Compound & Space group & System & Theory & Remark & Result \\
\hline
4H-SiC & - & pair made of substitutional sulfur on the carbon site and substitutional gallium on the silicon site & HSE06 hybrid DFT & - & E(0/1+) - E$_{VBM}$ 2.97 eV; E$_{CBM}$ - E(0/1+) 0.17 eV \\
Ba2YRu0.5Ir0.5O6 & Fm-3m & random alloy & r2SCAN meta-GGA & - & mean abs. μ$_{spin}$ in Ir spheres 0.80 Bohr magnetons; mean abs. μ$_{spin}$ in Ru spheres 1.55 Bohr magnetons; mean abs. μ$_{spin}$ in O spheres 0.10 Bohr magnetons \\
anatase TiO$_{2}$ & - & copper interstitial migration, doubly positive, unpaired electrons: 1 & CCSD(T) embedded in RPA+ & this method missed its lab check & barrier to long-range migration in 3D 1.03 eV \\
V3S4 & P63/m & (10-10) surface, ending in half a plane of S over S and VS and, on the other side, ending in half a plane of S over V & r2SCAN meta-GGA & - & surface energy γ̄ (mean of top and bottom surfaces) 0.72 J/m^2; average tensile surface stress (τ$_{11}$ + τ$_{22}$)/2 0.3 N/m \\
MgGa2SiAs4 & I-42m & Al on Si's site & r2SCAN with HSE06 band edges & - & E(1-/0) - E$_{VBM}$ 0.04 eV; E$_{CBM}$ - E(1-/0) 1.51 eV \\
MnFeGa intermetallic & Pnma, No. 62 & (100) surface, outermost layer Mn, subsurface Fe & r2SCAN meta-GGA & - & surface energy per unit area 1.67 J/m^2 \\
Tl2PtCl6 & Fm-3m & (111) surface, ending in TlCl3 over Pt, from the bulk band edges & r2SCAN+rVV10 & - & electron affinity 5.39 eV \\
2H-MoSe$_{2}$ & P6$_{3}$/mmc, No. 194 & neutral vacant selenium site, μ_Se at the Se-rich limit & r2SCAN+rVV10 & - & formation energy 3.04 eV \\
GaVO$_{4}$ (gallium vanadium oxide) & Cmcm, No. 63 & self-trapped hole & r2SCAN meta-GGA & - & polaron binding energy 0.16 eV; energy level above the valence band maximum 0.93 eV; structural distortion energy ΔE$_{dist}$ 0.77 eV \\
SrY$_{2}$O$_{4}$ (strontium yttrium oxide) & Fd$\bar{3}$m, No. 227 & substitutional magnesium on the yttrium site & r2SCAN with HSE06 band edges & - & ZPL energy for electron capture by the 0 charge state 4.11 eV; Franck-Condon shift d$_{FC}$ for capture of an electron by a center of charge 0 1.25 eV; average phonon energy ⟨ħω⟩ for electron trapping at a defect of charge 0 49 meV; lower-bound estimate of the Huang–Rhys parameter S for electron trapping in charge state 0 25.5; classical NMP barrier (e⁻ capture, initial charge state 0) 1.63 eV; peak photon energy emitted if electron capture by the 0 charge state is radiative 2.86 eV \\
TlCuHfSe3 & Cmcm & (010) surface, ending in half a plane of Tl over 2 Se & r2SCAN meta-GGA & - & direction-averaged surface stress (tensile positive) 0.2 N/m \\
Mg$_{3}$In intermetallic & P6$_{3}$/mmc, No. 194 & (10$\bar{1}$1) surface, outermost layer 2 Mg, subsurface MgIn & r2SCAN meta-GGA & - & direction-averaged surface stress (tensile positive) 1.2 N/m \\
chalcopyrite ZnSiAs$_{2}$ & I$\bar{4}$2d, No. 122 & neutral vacant arsenic site, μ_As at the As-rich limit & r2SCAN meta-GGA & - & formation energy 3.17 eV \\
coccinite (HgI$_{2}$) & - & (114) surface, outermost layer I, subsurface Hg, from the bulk band edges & HSE06 hybrid DFT & - & electron affinity 4.81 eV \\
BaSi$_{6}$ON$_{8}$ & Imm2, No. 44 & hydrogen interstitial defect, at the defect's most favorable μ limit & r2SCAN with HSE06 band edges & - & midgap formation energy 1.71 eV \\
LiSr$_{3}$IrO$_{6}$ (lithium strontium iridium oxide) & C2/c, No. 15 & (110) surface, outermost layer O, subsurface LiSr, from the bulk band edges & r2SCAN meta-GGA & - & electron affinity 3.44 eV \\